{"formula": "tetragonal Cu2AsS4", "sg": "I-42m", "xc": "DFT (r2SCAN)", "d(log moment)/d(log volume)": 8.40, "bulk modulus under hydrostatic loading [GPa]": 39.9}
{"formula": "monoclinic Pd2Ba6O", "sg": "C2/c", "xc": "DFT (r2SCAN)", "d(log moment)/d(log volume)": -0.67, "bulk modulus under hydrostatic loading [GPa]": 15.3}